crystal & symmetry & case & theory & remark & result \\
\hline
Zr3C2N & P-3m1 & - & r²SCAN & - & formation enthalpy -1.37 eV atom⁻¹ \\
NaMoOBr2F3 & C2/m & - & rev-vdW-DF2 & - & net spin moment 0.00 μ_B/atom \\
Rb4Ga4Ge19 & P-43n & (211) surface & r²SCAN & may be polar & γ_surf 0.79 J m-2 \\
ordered HfGe0.5Si0.5Te & Pccm & - & r²SCAN & - & electrical resistivity of a square nanowire 8 nm wide at 300 K (r2SCAN) 21.0 μΩ·cm \\